DFT results

With ωB97M-V/SMD//B3LYP-D4, we obtain for the second intermediate in the aqueous cleavage of the Si-O bond of Si(CF3)(OH)2-OSiH3 (a cluster model of a low-k film or a silane's monolayer) by acid hydrolysis with H3O⁺ (3 further explicit waters, etchant at 1 mol/L, associative path; at this point: adduct) a Si-O Wiberg bond order (bond to the leaving group) of 0.43, an intrinsic atomic orbital charge on the central Si of 1.75 e and an intrinsic atomic orbital charge on the leaving O of -0.84 e. Calculations on the first activated complex in the rupture of the Si-O bond of the SiGe model cluster SiH₂(GeH₃)-OH by the combined action of HF and H₃O⁺ in aqueous medium (3 further explicit waters, etchant at 1 mol/L, its parts already together, associative path; at this point: Si-F forms and 3 H transfers) with ωB97M-V/SMD//B3LYP-D4 yield a Si-O Wiberg bond order (bond to the leaving group) of 0.55, an intrinsic atomic orbital charge on the central Si of 0.88 e, an intrinsic atomic orbital charge on the leaving O of -0.82 e and a Si-F Wiberg bond order (forming bond) of 0.20. With ωB97M-V/SMD//B3LYP-D4, we obtain for TS3 (Si(OH)F₂-OSiH₃ + H₃PO₄, Si–O cleavage path, SiO₂ cluster model, aq.) (1 further explicit water, etchant at 1 mol/L, associative path; at this point: Si-O breaks) a Si-O Wiberg bond order (bond to the leaving group) of 0.23, an intrinsic atomic orbital charge on the central Si of 2.03 e and an intrinsic atomic orbital charge on the leaving O of -0.86 e. With ωB97M-V/SMD//B3LYP-D4, we obtain for the third transition state in the aqueous cleavage of the Si-O bond of Si(OH)2F-OSi(OH)3 (a cluster model of SiO2) by water (1 further explicit water, in pure water, associative path; at this point: Si-O breaks) a Si-O Wiberg bond order (bond to the leaving group) of 0.21, an intrinsic atomic orbital charge on the central Si of 1.96 e and an intrinsic atomic orbital charge on the leaving O of -0.88 e.